| Formula | Space group | System | Method | Result |
|---|---|---|---|---|
| lanthanum indium germanide LaInGe$_{2}$ | P4$_{2}$mc | - | r2SCAN meta-GGA | reflectance at 450 nm 60 %; reflectance at 550 nm 54 %; reflectance at 633 nm 56 %; reflectance at 650 nm 57 % |
| ScNb2Fe9 | R-3m | - | r2SCAN meta-GGA | Sc 3d PDOS per atom integrated over occupied states 1.9; band center ε_3d − E$_{F}$ of occupied Sc states -2.03 eV; Nb 4d PDOS per atom integrated over occupied states 4.3; band center ε_4d − E$_{F}$ of occupied Nb states -2.61 eV; Fe 3d PDOS per atom integrated over occupied states 6.8; band center ε_3d − E$_{F}$ of occupied Fe states -2.53 eV |
| C$_{13}$H$_{12}$ClN$_{3}$O$_{4}$ | C2/c | - | r2SCAN+rVV10 | ΔE$_{f}$ -0.1 eV atom⁻¹ |
| K2NaBAs2 | C2/m | - | r2SCAN+rVV10 | electron density-of-states effective mass 1.3 m_e; effective conduction band density of states (300 K) 3.8e+19 per cm³; energy separation to the next conduction band 0.24 eV; hole mass 1.5 m_e; density-of-states mass m$_{d}$* for holes 2.1 m_e; VB effective density of states at 300 K 7.4e+19 per cm³ |
| Ta$_{2}$ZnAl$_{3}$ intermetallic | P6$_{3}$/mmc | - | r2SCAN meta-GGA | K$_{0}$ 166 GPa |
| CCrNa$_{3}$O$_{7}$Si | P2$_{1}$/m | - | r2SCAN+U | V$_{zz}$ at the C nucleus 2.89 ×10²¹ V/m²; EFG asymmetry (C) 0.14 |
| AsGeTe$_{2}$ | Pmmm | - | r2SCAN+rVV10 | shear modulus μ 26.4 GPa; E 69.3 GPa; Poisson's ratio ν 0.31; ρ 6.53 g/cc; bulk modulus 61.1 GPa; universal elastic anisotropy index 3.7 |
| K$_{2}$Nd(NO$_{3}$)$_{5}$·2H$_{2}$O | Fdd2 | - | r2SCAN meta-GGA | shear modulus μ 10.0 GPa; E 26.1 GPa; Poisson's ratio ν 0.31; ρ 2.59 g/cc; bulk modulus 22.9 GPa; universal elastic anisotropy index 0.28 |
| thallium vanadium bromide Tl$_{2}$VBr$_{4}$ | Pbam | - | r2SCAN+U+rVV10 | average Bader volume of Tl 32.0 Å^3; average Bader volume of V 12.6 Å^3; average Bader volume of Br 33.1 Å^3 |
| calcium aluminum oxide Ca$_{11}$Al$_{14}$O$_{32}$ | C2 | - | r2SCAN shifted to the HSE06 gap | absorption threshold for vertical transitions at α = 1 μm⁻¹ 5.58 eV; computed blueshift of the absorption onset from the bandgap 0.68 eV; absorption threshold for vertical transitions at α = 10 μm⁻¹ 6.37 eV; α$_{dir}$(589 nm) 0.00 per μm; limiting efficiency of a 0.5-micrometre-thick solar cell based on the direct absorption spectrum 0.0 % |
| La4RuSn8 | Pmm2 | 119Sn Mössbauer spectrum | r2SCAN meta-GGA | average isomer shift relative to CaSnO$_{3}$ or SnO$_{2}$ 2.13 mm/s |
| Bi$_{3}$FO$_{4}$ | P2/c | - | r2SCAN meta-GGA | computed minimum direct band gap with spin-orbit coupling 2.80 eV |
| VMoRu intermetallic | P4/nmm | - | r2SCAN meta-GGA | shortest V–Ru distance 2.51 Å; minimum Mo–Mo interatomic distance 2.64 Å |
| BaPd$_{4}$Zn$_{8}$ intermetallic | I4/mmm | - | r2SCAN meta-GGA | Ba 5p PDOS per atom integrated over occupied states 6.0; band center ε_5p − E$_{F}$ of occupied Ba states -13.58 eV; Pd 4d PDOS per atom integrated over occupied states 9.6; band center ε_4d − E$_{F}$ of occupied Pd states -3.37 eV; Zn 3d PDOS per atom integrated over occupied states 10; band center ε_3d − E$_{F}$ of occupied Zn states -7.58 eV |
| Ba$_{4}$PS$_{2}$ | Cmcm | - | r2SCAN+rVV10 | electron population outside the atomic regions per formula unit 0.14 |
| CsS$_{3}$SbSn | P2$_{1}$/m | - | r2SCAN+rVV10 | computed energy band gap 1.5 eV |
| cesium beryllium iodide CsBeI$_{3}$ | C2/m | - | HSE06 hybrid DFT | computed E$_{g}$ (direct) 5.11 eV; computed band gap including spin-orbit coupling 4.84 eV; computed minimum direct band gap with spin-orbit coupling 4.84 eV |
| C$_{9}$H$_{9}$FN$_{2}$O | P$\bar{1}$ | - | r2SCAN+rVV10 | average Bader volume of C 9.5 Å^3; average Bader volume of H 5.9 Å^3; average Bader volume of O 17.3 Å^3; average Bader volume of N 13.1 Å^3; average Bader volume of F 14.4 Å^3 |
| Hf3PtCu2 | P-3m1 | - | r2SCAN meta-GGA | average volume per atom 17 A^3/atom |
| CoTa4Te4 | Pbam | - | r2SCAN+rVV10 | Fermi-level DOS including spin-orbit effects 0.37 per eV per atom |
| strontium bismuth copper selenide SrBiCuSe$_{3}$ | P2$_{1}$/m | - | r2SCAN shifted to the HSE06 gap with spin–orbit coupling | refractive index n at 16° from [100] (λ = 589 nm) 3.50; RI at 589 nm (along b) 3.71; n (λ = 589 nm, E at 28° to c) 3.77 |
| Y$_{2}$PdAl$_{8}$ intermetallic | P4/mmm | - | r2SCAN meta-GGA | stiffness coefficient c$_{11}$ 194 GPa; stiffness coefficient c$_{12}$ 27.2 GPa; stiffness coefficient c$_{13}$ 45.3 GPa; stiffness coefficient c$_{33}$ 187 GPa; stiffness coefficient c$_{44}$ 66.7 GPa; stiffness coefficient c$_{66}$ 58.2 GPa |
| RbKCdO2 | I4mm | - | r2SCAN meta-GGA | E_above_hull 61 meV atom⁻¹; cohesive energy 2.88 eV atom⁻¹; ρ 3.91 g/cc |
| Ca2AlNbO6 | P21/c | - | r2SCAN meta-GGA | Bader partial charge averaged over Ca sites 1.60 e; Bader partial charge averaged over Al sites 2.60 e; Bader partial charge averaged over Nb sites 2.85 e; Bader partial charge averaged over O sites -1.44 e |
| O$_{8}$P$_{2}$TlU | P$\bar{3}$m1 | - | r2SCAN+U | magnetic polarization J 0.055 T |
| AgPuF5 | C2/c | - | HSE06 hybrid DFT | computed E$_{g}$ (direct) 2.91 eV |
| TiNiIr | P63/mmc | - | r2SCAN meta-GGA | K$_{0}$ 251 GPa |
| Sc2HgS4 | Fd-3m | - | r2SCAN shifted to the HSE06 gap | long-wavelength refractive index 2.69; ε$_{∞}$ 7.26; index of refraction at 589 nm 2.83; absorption threshold for vertical transitions at α = 1 μm⁻¹ 1.15 eV; computed blueshift of the absorption onset from the bandgap 0.03 eV; absorption threshold for vertical transitions at α = 10 μm⁻¹ 3.21 eV |
| Mg$_{2}$HfNi$_{9}$ intermetallic | R$\bar{3}$m | - | r2SCAN meta-GGA | V$_{zz}$ at the Mg nucleus 0.11 ×10²¹ V/m²; EFG asymmetry (Mg) 0.00; abs(C$_{Q}$) for Mg 0.520 MHz; highest nuclear quadrupole resonance frequency of magnesium 0.156 MHz; V$_{zz}$ at the Hf nucleus 22.5 ×10²¹ V/m²; EFG asymmetry (Hf) 0.00 |
| PtAu$_{5}$Zn$_{6}$ intermetallic | Immm | - | r2SCAN meta-GGA | DOS(E$_{F}$) 0.24 per eV per atom |
| ScZn2Ge2 | Cmcm | - | r2SCAN meta-GGA | Sc 3d PDOS per atom integrated over occupied states 2.1; band center ε_3d − E$_{F}$ of occupied Sc states -2.19 eV; Zn 3d PDOS per atom integrated over occupied states 10; band center ε_3d − E$_{F}$ of occupied Zn states -8.02 eV; Ge 4s PDOS per atom integrated over occupied states 1.5; band center ε_4s − E$_{F}$ of occupied Ge states -8.49 eV |
| HfNb$_{2}$Pd intermetallic | P4mm | - | r2SCAN meta-GGA | Fermi-level DOS including spin-orbit effects 0.78 per eV per atom |